Simulation summary

With r2SCAN+rVV10, we obtain for the reaction Mo(CO)2(NO)* + H2 → Mo(CO)(NO)(H2)* + CO on amorphous SiO2 with 4.1 OH per nm², carrying the product of O-H* + Mo(MeCp)(CO)2(NO) → O-Mo(CO)2(NO)* + MeCpH (cell footprint 1.45 nm²) (remark: one patch of a glass that a learned potential made; the saddle may be that of another motion; the slab has a lower form) a dTS(Mo–H) of the bond formed in the reaction of 1.73 angstrom, a dTS(Mo–C) of the bond cleaved in the reaction of 3.67 angstrom, a lower bound for the imaginary normal-mode frequency of the first-order saddle point of 37 cm^-1 and a zero-point energy difference between the transition state and the separated reactants of 0.08 eV.